## CaIn₁₆NaNi₁₆Pr₆ (C2/m)
PBEsol results
formation energy: -0.3 eV per atom

## As₆CaHeRu₆Sc₄ (R3m), no spin
r2SCAN results
calculated band gap: 0.0 eV

## Fe₆MnSi (Cmmm)
r2SCAN results
shear modulus: 70 GPa
Young's modulus: 183 GPa

## NiPd7In2Al2 (Pm), (210) surface
RPBE results
remark: on the Pd3Al2 side of (210), C nearest to Pd, O to Al
barrier to splitting gaseous CO2 in RPBE: 0.51 eV

## Pb₆S₅ (C2/m), (010) surface
r2SCAN+rVV10 results
surface energy: 0.4 J/m²

## AcO (P3m1)
r2SCAN+rVV10 results
volume: 23 Å³ per atom

## Ti6O11 (C2/m)
PBEsol results
mean linear thermal expansion at 300 K in the full quasi-harmonic approximation by PBEsol: 8.7 10⁻⁶/K
share of the positive part of the expansion at 300 K that modes with a negative Grüneisen parameter cancel, by PBEsol: 3 %

## Ti3O (P63/mmc)
r2SCAN results
formation energy: -1.4 eV per atom

## N₅Zr₄ (C2/m)
r2SCAN results
formation energy: -1.8 eV per atom

## Ho₂S₃ (R3̄c), (0001) surface
r2SCAN results
surface energy: 0.4 J/m²

## As₄Ir₆KSi₂Sr₂ (I4/mmm)
r2SCAN results
volume: 20 Å³ per atom

## Be₃CsP₉Si₅ (P222₁)
r2SCAN+rVV10 results
density: 2.87 g/cm³
energy above competing phases: 55 meV/atom
cohesive energy: 4.20 eV/atom
states at Fermi level: 0.11 per eV per atom

## H₅K₃Zn (I4/mcm), (301) surface
r2SCAN results
remark: perhaps lowered by a distortion
surface energy: 0.3 J/m²

## As₄Co₂Fe₃ (P4₂/m)
r2SCAN results
formation energy: -0.1 eV per atom

## BPd₆ (Fddd)
r2SCAN results
bulk modulus: 174 GPa

## N₃₁Ti₂₄ (C2/m)
r2SCAN results
volume: 10 Å³ per atom